Calculated properties

[r2SCAN] Hf4GaPN2 (P-6m2): states at the Fermi level = 0.30 per eV per atom
[r2SCAN] Dy3 Ni1 Si2 (Pnma): states at the Fermi level = 0.41 per eV per atom
[r2SCAN] Cr1 Ni6 Ti1 (P-6m2): states at the Fermi level = 0.94 per eV per atom
[r2SCAN] Mg3 Pt2 (P-3m1): states at the Fermi level = 0.37 per eV per atom
[r2SCAN] Ca1 Cu1 Ir1 (Imma): states at the Fermi level = 0.57 per eV per atom
[r2SCAN] Ni2 Rh1 Sr1 (Pmmn): states at the Fermi level = 0.98 per eV per atom
[r2SCAN] Sc4Ti2C3S3 (C2/c): states at the Fermi level = 0.33 per eV per atom
[r2SCAN+rVV10] Ba1 Cu1 P1 Sn1 (P4/nmm): states at the Fermi level = 0.59 per eV per atom